formula & case & theory & remark & result \\
\hline
W_Ga-F complex near the a-Al$_2$O$_3$/a-InGaZnO$_4$ interface & 6.7 Å into the amorphous InGaZnO4 from interface 1 & HSE06 & one site in one model; includes a wider rearrangement of the stack; not checked against measurements & E$_{bind}$ of F (isolated-atom reference, positive = stable against loss of the atom), E$_F$ at the amorphous InGaZnO$_4$ VBM 1.30 eV; binding energy with respect to atomic F (positive = exothermic binding) at E$_F$ = E$_V$ + E$_g$/2 of amorphous InGaZnO$_4$ 2.61 eV; fluorine binding energy (positive when bound, relative to the free atom) for E$_F$ at the bottom of the conduction band of amorphous InGaZnO$_4$ 3.92 eV \\
aluminum on gallium's site with extra fluorine near the interface of amorphous SiO$_2$ on amorphous InGaZnO$_4$, model 2 & 2.3 Å into the amorphous InGaZnO4 from interface 1 & r2SCAN & one site in one model; includes a wider rearrangement of the stack; its depth differs with its charge; not checked against measurements & E$_{bind}$ of F (isolated-atom reference, positive = stable against loss of the atom), E$_F$ at the amorphous InGaZnO$_4$ VBM 2.64 eV \\